Calculated properties

When Bi2Ba4O9 (P21/c) is calculated with r2SCAN meta-GGA, the first-stage gravimetric O2 release capacity is 1.4 %.